{"formula": "HfN", "sg": "P63/mmc", "xc": "DFT-PBE", "ΔEf [eV per atom]": -1.70, "expt.": "HfN (cubic, Fm-3m): formation enthalpy = -88.24 kcal/mol"}
{"formula": "GePd2Si", "sg": "#14", "case": "superlattice with 2/2 periodicity", "xc": "DFT-PBE", "remark": "doubtful: it includes the strain energy of another functional's geometry", "ΔEf [eV per atom]": -0.48}
{"formula": "NiPdPtSi4Ti", "sg": "#6", "case": "superlattice with 2/2 periodicity", "xc": "WC", "remark": "doubtful: it includes the strain energy of another functional's geometry", "ΔEf [eV per atom]": -0.53}
{"formula": "NbSSe", "case": "sheet", "xc": "MACE-MPA-0 (machine-learned potential)", "remark": "doubtful: it includes the strain energy of another functional's geometry", "ΔEf [eV per atom]": -0.94}
{"formula": "palladium lead germanide Pd2PbGe", "sg": "#31", "xc": "DFT (r2SCAN)", "ΔEf [eV per atom]": -0.36}
{"formula": "N4O2Si2TiZr", "sg": "#1", "case": "superlattice with 2/2 periodicity", "xc": "SevenNet-l3i5 (machine-learned potential)", "ΔEf [eV per atom]": -1.75}
{"formula": "Na6ZnSn2 intermetallic", "sg": "#12", "xc": "SevenNet-l3i5 (machine-learned potential)", "ΔEf [eV per atom]": -0.19}
{"formula": "Zn4S2SeTe", "sg": "Pm", "xc": "SCAN", "remark": "doubtful: it includes the strain energy of another functional's geometry", "ΔEf [eV per atom]": -0.76}
{"formula": "AgCoCuNiSn4", "sg": "#10", "case": "superlattice with 1/1 periodicity", "xc": "r2SCAN+rVV10", "remark": "doubtful: it includes the strain energy of another functional's geometry", "ΔEf [eV per atom]": -0.01}
{"formula": "zircon-type BO4Ta", "xc": "rSCAN", "remark": "doubtful: it includes the strain energy of another functional's geometry", "ΔEf [eV per atom]": -2.98}
{"formula": "Ge2SSe2Sn2Te", "sg": "#6", "case": "superlattice with 3/3 periodicity", "xc": "MS2", "remark": "doubtful: it includes the strain energy of another functional's geometry", "ΔEf [eV per atom]": -0.26}
{"formula": "GeSi4Sn", "sg": "#51", "case": "superlattice with 2/2 periodicity", "xc": "DFT-PBEsol", "ΔEf [eV per atom]": 0.09}
{"formula": "MnPtSeTe", "sg": "#51", "case": "superlattice with 1/1 periodicity", "xc": "PET-OMat-S (machine-learned potential)", "remark": "not the ground state; doubtful: it relaxed to a cell whose proportions differ from the given one's by over 8%", "ΔEf [eV per atom]": -0.21}
{"formula": "TaNbGa6 intermetallic", "sg": "#65", "case": "superlattice with 1/1 periodicity", "xc": "PET-OMat-S (machine-learned potential)", "ΔEf [eV per atom]": -0.23}
{"formula": "Al2AsSb", "sg": "#115", "case": "superlattice with 1/1 periodicity", "xc": "PET-OMAD-S+D3(BJ) (machine-learned potential)", "ΔEf [eV per atom]": -0.17}
{"formula": "MoNiCuIr intermetallic", "sg": "#47", "xc": "PET-OMat-S (machine-learned potential)", "ΔEf [eV per atom]": 0.08}
{"formula": "Pd2CoNiGe2Si2", "sg": "Pm", "case": "1 + 1 superlattice", "xc": "DFT (r2SCAN)", "remark": "doubtful: it includes the strain energy of another functional's geometry", "ΔEf [eV per atom]": -0.32}
{"formula": "AlAsBSb", "sg": "#6", "case": "superlattice with 3/3 periodicity", "xc": "DFT (LDA)", "ΔEf [eV per atom]": 0.18}
{"formula": "potassium sodium lithium telluride KNaLi2Te2", "sg": "#51", "case": "superlattice with 1/1 periodicity", "xc": "DFT-PBEsol", "ΔEf [eV per atom]": -1.01}
{"formula": "AlInPSb", "sg": "#25", "xc": "TPSS", "remark": "doubtful: it includes the strain energy of another functional's geometry", "ΔEf [eV per atom]": -0.18}
{"formula": "CdHgSSe", "sg": "P222", "case": "2 + 2 superlattice", "xc": "PET-MAD-S 1.6 (machine-learned potential)", "ΔEf [eV per atom]": -0.51}
{"formula": "lanthanum scandium lutetium oxide LaScLu2O6", "sg": "#156", "case": "superlattice with 1/1 periodicity", "xc": "MACE-MPA-0 (machine-learned potential)", "ΔEf [eV per atom]": -3.60}
{"formula": "gallium selenide GaSe", "case": "sheet", "xc": "revPBE+D3(BJ)", "ΔEf [eV per atom]": -0.46}
{"formula": "tungsten molybdenum selenide WMoSe4", "sg": "#187", "xc": "rev-vdW-DF2", "ΔEf [eV per atom]": -0.64}